- IrCoSi2 (P4/mmm): PBEsol DOS within ~0.2 eV of E_F 0.709 states/eV per atom, average v_F 3.279 10⁵ m/s
- InCuSnBi (P3m1, #156): rev-vdW-DF2 DOS within ~0.2 eV of E_F 0.521 states/eV per atom
- ordered W0.5Mo0.5 (R-3m, #166), in the unit cell of NbMo: WC DOS within ~0.2 eV of E_F 0.769 states/eV per atom
- PdCuAuBi (F-43m, #216), 5 GPa: LDA DOS within ~0.2 eV of E_F 0.253 states/eV per atom, average v_F 8.986 10⁵ m/s
- antiperovskite Sc3InB (Pm-3m, #221): PBEsol DOS within ~0.2 eV of E_F 0.955 states/eV per atom, G_H 57.07 GPa, polycrystalline Young's modulus (Hill) 139.1 GPa, stiffness matrix element C11 168.3 GPa, stiffness matrix element C12 39.62 GPa, stiffness matrix element C44 52.69 GPa
- LiIrZn2 (Fm-3m, #225): PBEsol DOS within ~0.2 eV of E_F 0.277 states/eV per atom, average v_F 9.018 10⁵ m/s
- PtGe3S2Se2 (Imm2, #44): rVV10 DOS within ~0.2 eV of E_F 0.283 states/eV per atom
- TlGaBi2 (P4/mmm, #123), uniaxial [100] strain of +0.8%: LAK DOS within ~0.2 eV of E_F 0.482 states/eV per atom, E_strained − E_unstrained 0.179 meV per atom, σ (uniaxial, tension positive) 0.213 GPa
- Ti2RhAl (P4/mmm, #123): PBEsol DOS within ~0.2 eV of E_F 1.075 states/eV per atom, average v_F 3.288 10⁵ m/s
- TaNbC2 (R-3m), at 6 GPa: PBEsol DOS within ~0.2 eV of E_F 0.330 states/eV per atom, average v_F 7.788 10⁵ m/s
- AsMn2SbO6 (R3m, #160), biaxially strained by +3% in the (0001) plane: PBEsol DOS within ~0.2 eV of E_F 0.160 states/eV per atom, spin polarization ratio near the Fermi energy 100 %, largest local magnetic moment (spin contribution) 3.735 μ_B
- NbSe2 (niobium(IV) selenide) (P63/mmc, #194), in the unit cell of NbS2: PBE+D3(BJ) DOS within ~0.2 eV of E_F 0.707 states/eV per atom
- Nb3AlCN3 (Pmm2, #25): rSCAN DOS within ~0.2 eV of E_F 0.325 states/eV per atom
- BiVAs2Cl2 (Pm, #6): PBE DOS within ~0.2 eV of E_F 0.464 states/eV per atom, spin polarization ratio near the Fermi energy 20.52 %, largest local magnetic moment (spin contribution) 2.179 μ_B
- TiTaRu2 (P4/mmm): PBE DOS within ~0.2 eV of E_F 0.770 states/eV per atom, average v_F 3.467 10⁵ m/s
- TiNb3Al2C2 (P3m1, #156), biaxially strained by -1.2% in the (0001) plane: LDA DOS within ~0.2 eV of E_F 0.352 states/eV per atom
- Ni3Sn3In (Cm, #8): vdW-DF2 DOS within ~0.2 eV of E_F 0.608 states/eV per atom
- PtReSe4 (P3m1, #156), 1.5 GPa: LDA DOS within ~0.2 eV of E_F 0.636 states/eV per atom, spin polarization ratio near the Fermi energy 61.11 %, largest local magnetic moment (spin contribution) 0.617 μ_B
- Sn2GeSi (Pmm2), -1.5% biaxial strain in the (001) plane: LDA (remark: doubtful) DOS within ~0.2 eV of E_F 0.075 states/eV per atom
- ordered Ta0.25Nb0.75N (Pmm2, #25): r2SCAN DOS within ~0.2 eV of E_F 0.180 states/eV per atom
- Ti4Ru5Ni (P4/mmm, #123), biaxially strained by -1.5% in the (110) plane: PBE DOS within ~0.2 eV of E_F 0.752 states/eV per atom, spin polarization ratio near the Fermi energy -11.04 %, largest local magnetic moment (spin contribution) 0.578 μ_B
- TaNb2C3 (Immm, #71): r²SCAN+rVV10 DOS within ~0.2 eV of E_F 0.319 states/eV per atom
- RuCuAl4 (I422, #97), uniaxial [110] strain of +0.5%: PW91 DOS within ~0.2 eV of E_F 0.512 states/eV per atom
- WNbS3Se, 2D slab, in-plane uniaxial ε = +1.5%, ⊥ shortest lattice translation, other dimensions kept constant: PBE DOS within ~0.2 eV of E_F 0.504 states/eV per atom, E_strained − E_unstrained 2.230 meV per atom, in-plane uniaxial stress (+ tensile, − compressive) 1.692 N/m
- Pt2Si3 (P63/mmc), -1.5% biaxial strain in the (0001) plane: revPBE DOS within ~0.2 eV of E_F 0.306 states/eV per atom, E_strained − E_unstrained 7.282 meV per atom, ⟨σ_∥⟩ (tension positive) -4.769 GPa
- LiHg3 (P63/mmc, #194), biaxially strained by +1.2% in the (0001) plane: PBEsol DOS within ~0.2 eV of E_F 0.301 states/eV per atom, ⟨σ_∥⟩ (tension positive) 0.486 GPa
- CoPtCu (I4mm, #107), in the unit cell of CoNiCu: PBE DOS within ~0.2 eV of E_F 0.829 states/eV per atom, average v_F 3.811 10⁵ m/s, spin polarization ratio near the Fermi energy -54.36 %, largest local magnetic moment (spin contribution) 1.548 μ_B, isotropically averaged Drude plasma energy 6.535 eV, basal-plane Drude plasma energy ħω_p 6.859 eV
- TiTa (I41/amd): PBEsol DOS within ~0.2 eV of E_F 1.712 states/eV per atom
- Fe3Ni3Se4 (Cm, #8): PBEsol DOS within ~0.2 eV of E_F 0.930 states/eV per atom, spin polarization ratio near the Fermi energy -44.65 %, largest local magnetic moment (spin contribution) 2.518 μ_B
- MnAgAl4 (I4/mmm, #139): PBE DOS within ~0.2 eV of E_F 0.393 states/eV per atom, largest local magnetic moment (spin contribution) 1.433 μ_B
- PbGe (F-43m, #216): PBEsol DOS within ~0.2 eV of E_F 0.168 states/eV per atom, average v_F 8.331 10⁵ m/s
- Fe2PdNiB4 (Pm, #6): r2SCAN (remark: doubtful) DOS within ~0.2 eV of E_F 0.256 states/eV per atom